Calculated properties

| Formula | Symmetry | Case | Functional | Remark | Result |
|---|---|---|---|---|---|
| isolated slab with 5 metal-atom layers built from bulk ferroelectric Pca21 HfO₂ in the (111) orientation | - | polar axis c, with 2 × (O replaced by 2 F) on each face per 45 Å² cell | one-shot HSE06 on r2SCAN+rVV10 orbitals and geometries | not checked against measurements; includes the effect of the field from its faces' net charge | area-normalized excess energy ΔE/2A (average of both faces, relative to the crystal and free HF and H₂O at 0 K) -0.063 J m-2; E_rel w.r.t. bulk monoclinic P21/c, HF(g) and H₂O(g) at 0 K 54.2 meV per cation |
| the aqueous cleavage of the Si-N bond of Si(NH2)2(OH)-NHSiH3 (a cluster model of silicon nitride) by H3PO4 | - | no further explicit waters, etchant at 1 mol/L, associative path | PBE0-D3(BJ)/SMD//B3LYP-D4 | this method missed its lab check; the change with temperature is unreliable; probably overstates the barrier, as another protonated group would leave first; ωB97M-V's Si-N barriers are far below those from measured etch rates | log10(k_Eyring/s⁻¹) per bond at 80 °C with 1 mol/L etchant 6.3; log10(k_Eyring/s⁻¹) per bond at 160 °C with 1 mol/L etchant 7.7 |
| HfO₂ (polar orthorhombic, No. 29) doped with Gd on 12.5% of cation sites and F on 6.25% of anion sites | - | stress-free, one quasi-random Hf28Gd4O60F4 cell, uniform polarization reversal with the polar and spacer layers swapping roles | r2SCAN+rVV10 | not checked against measurements | end-point energy difference of the switching path (final minus initial) at fixed dopant arrangement 71.1 meV per formula unit; ferroelectric polarization P_s along c, half of the total reversal 2P_s 49.0 μC/cm² |
| interstitial N near the interface of SiO2 on Si3N4 | - | 1.7 Å into the amorphous SiO2 from interface 1, bonded to 3 Si at charge +1, bonded to 2 Si at charge -3, Fermi level at the VBM of amorphous Si3N4, against N2 molecules | hybrid DFT (HSE06) | one site in one model; includes a wider rearrangement of the stack; the defect moves or rebonds away from this site; not converged with the cell's size; its depth differs with its charge; not checked against measurements | E_form(q = -2) 6.93 eV; E_form(q = -3) 8.70 eV |
| reaction SiI* → I* + Si* on Si/Ti-terminated Ti5Si3(0001) | - | - | harmonic transition-state theory on optB88-vdW//rev-vdW-DF2 | the same calculation in rev-vdW-DF2 missed its lab check on barriers; the program warned about an electronic state; the saddle is mainly another motion than the bond's breaking | log10 of the forward rate constant in s⁻¹ at 200 °C 6.8; log10 of the forward rate constant in s⁻¹ at 300 °C 7.7; log10 of the forward rate constant in s⁻¹ at 400 °C 8.4; log10 k_b (s⁻¹ per site, unit coverages) at 300 °C -3.7 |
| TiSi2 | Cmcm | La on Ti's site, rich limits set by the pure elements or spontaneous vacancies, ignoring other compounds | optB86b-vdW on r2SCAN geometries | not checked against measurements | heat of solution of bulk lanthanum at the Ti-rich limit 3.05 eV; heat of solution of bulk lanthanum at the Si-rich limit 1.36 eV |
| protolytic elimination of HF from RhF₆ + H₂O₂ to form Rh(OOH)F₅ in the gas phase | - | - | ωB97X-D3(BJ) | - | interatomic distance R(H-F) of the newly created bond in the second product 0.93 Å; Mayer bond order between the newly bonded H and F atoms in the second product 0.97 |
| amorphous gallium zinc oxide with an atomic Ga:Zn ratio of 2:1 | - | Ga atom (bonded to 4 O at 1.81 to 1.89 Å), defect-free, quenched sample 7 | DFT (r2SCAN) | such values missed their lab check; a learned potential made the glass | ⁷¹Ga quadrupolar coupling constant C_Q 23.0 MHz; electric-field-gradient (EFG) asymmetry η 0.79 |
| cubic scandium oxide | Ia-3 | substitutional nitrogen on the oxygen site paired with a scandium monovacancy, charge +2, on the Sc site with 6 O at 2.08 to 2.16 Å, atom: N with 2 O at 1.27 to 1.28 Å, part of the defect | DFT (r2SCAN) | - | N Bader charge q (ground state) 0.61 e |
| a shorted capacitor of polar (Pca21) Hf0.5Zr0.5O2 (111) between Pt(111) electrodes | - | 6 cation planes thick, ordered alloy, fcc Pt strained to fit the film, abrupt single-domain model, polarization counted from cubic fluorite, with W in place of all the outermost cations and 1 O added for each outermost cation at its top interface, polarized away from the top interface, at the interface that the polarization points away from | r2SCAN+rVV10 | not checked against measurements; an electrode reconstructed; the film became distorted at an interface; the film reconstructed here | height of the first electrode layer above the film's outermost cations 3.70 Å; Δz_buckling (first electrode layer) 0.12 Å; electrode Bader charge (half nearest the interface) 2.59 e/nm²; mean QTAIM charge of the outermost O atoms in the film -0.90 e; maximum height of the film's O atoms above its outermost cation plane 1.74 Å |
| clean TiN(100) surface | - | one impact of a neutral 5 eV O atom, incident along the normal, on a line that passes 1.08 Å from N at the top and 1.12 Å from Ti 0.2 Å below the top, slab at 0 K, depths below the host's highest atom, negative above it | r2SCAN molecular dynamics | the total energy wasn't well conserved; one trajectory, not a mean | slab kinetic energy at 1.1 fs 0.00 eV; slab kinetic energy at 8.7 fs 0.13 eV; slab kinetic energy at 15.5 fs 0.54 eV; slab kinetic energy at 23.1 fs 1.20 eV; slab kinetic energy at 24.1 fs 1.49 eV; slab kinetic energy at 34.8 fs 3.15 eV |
| a single Si adatom on bare MgO(100) | - | - | transition-state theory on rev-vdW-DF2 with r2SCAN+rVV10's prefactor | the same calculation in r2SCAN+rVV10 missed its lab check on barriers; assumes that the spin changes freely along the path | hopping rate per path in the easiest direction at 25 °C 0.36 s⁻¹; hopping rate per path in the easiest direction at 100 °C 130 s⁻¹; hopping rate per path in the easiest direction at 250 °C 110000 s⁻¹; hopping rate per path in the easiest direction at 400 °C 4.6e+06 s⁻¹ |
| α-SiO₂ (cristobalite) (101) functionalized with 4.9 NH₂ groups per nm² | - | etch step (*O)2Si(OH)2 + H2O(g) + H2O(g) → (*O)Si(OH)3 + *OH + H2O(g) (H2O breaking the Si-O back bond, with a second H2O as the proton's relay; once the site has reacted with 1 H2O), 1.63 nm² cell | HSE06-D3(BJ)//r2SCAN+rVV10 with a CCSD(T) cluster correction | r2SCAN+rVV10 missed its lab check on barriers; a higher saddle may lie on the way; a lower path may exist; the surface is metastable, as it has a lower form | activation energy from the adsorbed state 1.22 eV; TS energy relative to isolated reactants 0.20 eV; activation energy of the reverse reaction starting from the adsorbed products 0.71 eV |
| elementary step AlCl₃* → AlCl₂* + Cl* over Al/Ir-terminated IrAl(110) with 3.9 Al adatoms per nm² | - | 1.02 nm² cell | harmonic transition-state theory on r2SCAN+rVV10//rev-vdW-DF2 | the same calculation in rev-vdW-DF2 missed its lab check on clean surfaces' barriers; may be too fast, as any rise to the separated fragments isn't counted | log10 of the reactive sticking probability at 300 °C 0.0 |
| GaN(0001), with OH on three in four of the top Ga atoms and H2O on the rest | - | recoil ejection of H2O from the surface, kick along the outward normal to the group H2O as a whole, which has 1 O-Ga bond to the surface and whose O lies 0.52 Å below the highest atom, 1.05 nm² cell at 0 K | DFT (r2SCAN) | on a coarse k-mesh that may miss the band edges | calculated band-gap energy of the slab before the impulse is applied 2.68 eV |
| amorphous form of Ga₂O₃ | - | O atom (bonded to 3 Ga; 2.64 Å from the defect) at interstitial H (charge -1; as H on metal; nearest metals Ga at 1.6 Å, Ga at 2.0 Å, Ga at 3.1 Å, Ga at 3.6 Å and Ga at 3.6 Å) | DFT (r2SCAN) | not checked against measurements; a learned potential made the glass; usually not the lowest form at this charge; without the cell's charged background, about 0.2 eV higher per unit of positive charge; with the core hole its sign may differ | initial-state O 1s core-level binding energy shift relative to the O average in the defect-free film -0.66 eV; ΔE_B(O 1s, initial state) with respect to the same site in the defect-free cell -0.12 eV |